An O atom (bonded to 1 In and 2 Ga at 1.83 to 2.17 Å) (the higher in coupling of 2 such) in amorphous In-Ga-Zn oxide (In:Ga:Zn = 1:2:1) (defect-free, quenched sample 5) was studied in r2SCAN with semicore states (remark: such values missed their lab check; a learned potential made the glass), where its NQCC C_Q for ¹⁷O equals 5.55 MHz. Within r2SCAN, interstitial N in rutile SnO2 in P42/mnm (in the lowest form on its migration path) (remark: not checked against measurements) is found to have a defect relaxation volume in charge state +3 at EF = E_VBM of 10.4 Å^3 and a relaxation volume in charge state +3 with the Fermi level at the conduction band minimum of 36.1 Å^3.